Calculated properties

[HSE06 hybrid DFT] AuMgBa6 (space group I4/mmm, tetragonal) (remark: without LO-TO splitting): highest zone-center phonon frequency = 165 cm-1
[DFT (PBEsol)] FeSc4SeS2 (space group P2/m, monoclinic) (remark: without LO-TO splitting): highest zone-center phonon frequency = 321 cm-1